Computed values

formula  case  method  remark  result
O as an interstitial at the interface of WSi2(110) on Si(111)  1.95×10¹⁴ per cm²  r2SCAN  another sort of site lies lower; an idealized interface; this method failed its lab check  electron barrier change due to interface doping, Φ_Bn(doped) − Φ_Bn(clean) -0.23 eV
crystalline Os₃Mo gate electrode on a-Al₂O₃, interfacial oxygen 4.5 nm⁻²  -  r2SCAN  a learned potential made the glass  vacuum work function of the separated metal slab 5.477 eV; unrelaxed W_ad 1.822 J m⁻²
VAu₂/GaN (000-1) metal-semiconductor junction  -  r2SCAN with HSE06 band edges  this method failed its lab check  n-SBH 1.48 eV; p-SBH 1.67 eV
AlF₃ (01-12) (R-3c) covered by PtTe₂ (0001) (P-3m1)  -  r2SCAN+rVV10  -  shortest interatomic distance across the interface 3.00 Å; interfacial dipole shift -0.32 eV
MgAg/GaN (0001) metal-semiconductor junction  -  r2SCAN  -  interfacial energy per unit area (γ_int) 1.06 J m⁻²
MoNi3 on InAlP2(110)  -  r2SCAN with HSE06 band edges  this method failed its lab check  n-SBH 0.99 eV; p-SBH 1.24 eV
RuAl (110) (Pm-3m) covered by LaAlO₃ (110) (Pm-3m) (distorted by relaxation)  -  r2SCAN+rVV10  an idealized interface; this method failed its lab check  frozen-ion inverse interfacial capacitance -0.9 m²/F; EOT adder in the frozen-ion approximation -0.3 Å
Hf₂Ni/InAlAs₂ (001) metal-semiconductor junction  -  r2SCAN  -  interfacial energy per unit area (γ_int) 0.04 J m⁻²
MgAl₂O₄ (100) (Fd-3m) on a Cu₂HgGeS₄ (001) (I-42m) substrate  -  r2SCAN+rVV10 with HSE06 band edges  -  VBO (MgAl₂O₄ relative to Cu₂HgGeS₄) -3.50 eV; CBO (MgAl₂O₄ relative to Cu₂HgGeS₄) 2.68 eV
Sb₂S₃ (100) (Pnma) covered by Zr₃Si (100) (P4₂/n)  -  r2SCAN+rVV10  this method failed a lab check: work of separation  work of separation (WoS) 3.25 J m⁻²
interface between Ru (0001) and scheelite-structured SrMoO₄ (001)  -  r2SCAN+rVV10 with HSE06 band edges  -  n-SBH 1.16 eV
HfPd₃/6H-SiC (0001) metal-semiconductor junction  -  r2SCAN  -  interfacial energy per unit area (γ_int) 1.59 J m⁻²
a-Si₀.₈Mg₀.₂O₁.₈ on a GaN substrate  -  r2SCAN with hybrid band edges  a learned potential made the glass  VBO (GaN relative to Si₀.₈Mg₀.₂O₁.₈) 1.803 eV
B₆O (01-12) (R-3m) covered by Rh₂O₃ (100) (Pbcn)  -  r2SCAN+rVV10  -  work of separation (WoS) 3.84 J m⁻²; shortest interatomic distance across the interface 1.42 Å; interfacial dipole shift -1.61 eV
P-4m2 AlInP2(100) [zincblende (110)] on F-43m BN(110)  -  r2SCAN+rVV10  -  work of separation (WoS) 0.59 J m⁻²; shortest interatomic distance across the interface 1.87 Å; interfacial dipole shift -0.10 eV
Al (111) (Fm-3m) covered by Ca(OH)₂ (0001) (P-3m1)  -  r2SCAN+rVV10  this method missed its lab check  out-of-plane static dielectric constant of the film 4.30
Pd₃B/AlP (110) metal-semiconductor junction  -  r2SCAN with HSE06 band edges  this method failed its lab check  n-SBH 0.90 eV; p-SBH 1.35 eV
ScGe₂ (010) (Cmcm)/Ca₄Sb₂O (001) (I4/mmm)  -  r2SCAN+rVV10 with HSE06 band edges  this method failed a lab check: a barrier's change between two metals on one substrate  n-SBH 0.63 eV; p-SBH 0.73 eV
NiSi2 on AlP(001)  -  r2SCAN with HSE06 band edges  this method failed a lab check: a barrier's change between two contacts on one III–V crystal; this method failed a lab check: a barrier's change between two nitrides or other such compounds on Si or Ge  n-SBH 1.14 eV; p-SBH 1.11 eV
Nb₃Ni gate electrode on a-ZrO₂  -  r2SCAN  a learned potential made the glass  vacuum work function of the separated metal slab 3.899 eV; unrelaxed W_ad 3.395 J m⁻²
HfIr₃/β-Ga₂O₃ (100) metal-semiconductor junction  -  r2SCAN  -  interfacial energy per unit area (γ_int) 0.75 J m⁻²
HfTe₂/single-layer WSe₂ junction  -  r2SCAN+rVV10 with HSE06 band edges  this method failed a lab check: a barrier's change between two contacts, against spectra  n-SBH 1.336 eV; p-SBH 0.413 eV
H as an interstitial at the interface of Au(001) on β-Ga2O3(100)  2.83×10¹⁴ per cm²  r2SCAN  a lone dopant may differ; an idealized interface; this method failed its lab check on Si and Ge  n-type Schottky barrier height 0.34 eV; Schottky barrier height to p-type material, φ_Bp 2.69 eV
Pt(111) on LiCl(110) (rock salt structure)  -  r2SCAN+rVV10  this method failed a lab check: a work of adhesion's change between two substrates  interfacial cleavage energy 0.66 J m⁻²; W_adh (upper limit 2 × metal surface energy) 0.66 J m⁻²; Young–Dupré contact angle 133 °